TM run on SrGaPO (space group P3m1), on the lattice of BaGaPO finished: computed direct gap Eg,dir = 1.653 eV